Computed values

ωB97M-V//ωB97X-D3(BJ) gives the gas-phase dissociation AlCl2(OPh)⁺ → AlCl2⁺ + OPh (remark: not checked against measurements) a dissociation energy at 0 K of 3.62 eV.

ωB97M-V//ωB97X-D3(BJ) gives the gas-phase dissociation TiCl3(NEt2)⁻ → TiCl2(NEt2) + Cl⁻ (remark: not checked against measurements) a dissociation energy at 0 K of 2.71 eV.

ωB97M-V//ωB97X-D3(BJ) gives the gas-phase dissociation CHF2CN⁻ (much stretched) → CF2CN + H⁻ (parent molecule: difluoroacetonitrile) (remark: not checked against measurements; the ion is at best metastable; a dipole-bound anion wouldn't show in this basis) a dissociation energy at 0 K of 3.12 eV.

ωB97M-V//ωB97X-D3(BJ) predicts that the formation of AuCl2⁺ by gas-phase elimination of atomic Cl from the rearranged molecular ion AuCl3⁺ (remark: not checked against measurements; a ground state's spin is unsure) has a dissociation energy at 0 K of 2.23 eV.

ωB97M-V//ωB97X-D3(BJ) predicts that the gas-phase dissociation IrCp(PH3)⁺ → Ir(PH3)⁺ + Cp (remark: not checked against measurements) has a dissociation energy at 0 K of 4.34 eV.

ωB97M-V//ωB97X-D3(BJ) gives the gas-phase dissociation P(NMe2)⁻ → P⁻ + NMe2 (remark: not checked against measurements) a dissociation energy at 0 K of 2.79 eV.

ωB97M-V//ωB97X-D3(BJ) predicts that the gas-phase dissociation SMe⁻ → H2CS + H⁻ (parent molecule: methanethiyl radical) (remark: not checked against measurements) has a dissociation energy at 0 K of 3.26 eV.

ωB97M-V//ωB97X-D3(BJ) predicts that the F⁻ + SiHClBr dissociation channel of isolated SiHFClBr⁻ (remark: not checked against measurements) has a dissociation energy at 0 K of 3.72 eV.

ωB97M-V//ωB97X-D3(BJ) gives the gas-phase dissociation CHF=CF⁺ → CHFC⁺ + F (parent molecule: 1,2-difluorovinyl radical) (remark: not checked against measurements; a ground state's spin is unsure) a dissociation energy at 0 K of 5.59 eV.

ωB97M-V//ωB97X-D3(BJ) gives the Cl⁻ + TiCl2(O2CH) dissociation channel of isolated TiCl3(O2CH)⁻ (remark: not checked against measurements) a dissociation energy at 0 K of 2.50 eV.

ωB97M-V//ωB97X-D3(BJ) gives the gas-phase dissociation WCp2H⁻ → WCpH + Cp⁻ (remark: not checked against measurements) a dissociation energy at 0 K of 4.13 eV.

ωB97M-V//ωB97X-D3(BJ) gives the gas-phase dissociation Al(CH2Ph)Cl2⁺ → AlCl2 + CH2Ph⁺ (remark: not checked against measurements) a dissociation energy at 0 K of 2.02 eV.

ωB97M-V//ωB97X-D3(BJ) gives the S⁻ + WF dissociation channel of isolated WSF⁻ (remark: not checked against measurements; a ground state's spin is unsure) a dissociation energy at 0 K of 5.61 eV.

ωB97M-V//ωB97X-D3(BJ) gives the gas-phase dissociation InMe2(OPh)⁻ → InMe(OPh)⁻ + CH3 (remark: not checked against measurements) a dissociation energy at 0 K of 1.41 eV.

ωB97M-V//ωB97X-D3(BJ) predicts that the gas-phase dissociation SiMe3(O2CH)⁻ → SiMe2(O2CH)⁻ (rearranged) + CH3 (remark: not checked against measurements; the ion is at best metastable) has a dissociation energy at 0 K of 1.59 eV.

ωB97M-V//ωB97X-D3(BJ) predicts that the gas-phase dissociation TiCp(NMe2)⁻ → TiCp⁻ + NMe2 (remark: not checked against measurements; a ground state's spin is unsure; more diffuse functions might bind the anion more) has a dissociation energy at 0 K of 3.15 eV.